Calculated properties

Compound; Space group; System; Functional; Remark; Smallest-magnitude principal value of the ²⁹Si hyperfine tensor [MHz]; Intermediate-magnitude principal value of the ²⁹Si hyperfine tensor [MHz]; ²⁹Si A-tensor eigenvalue of greatest magnitude [MHz]
diamond cubic Si; Fd-3m; Zn on Si's site, charge 0, spin 1, about C3v symmetry, nucleus: Si with 3 Si at 2.33 to 2.35 Å and 1 Zn at 2.45 Å, 2.45 Å from the atom with the most spin, mean of 3 alike; HSE06; "the ground state is unsure; sensitive to the k-mesh; the isotropic part lacks core polarization"; -23.6; -24.5; -70.9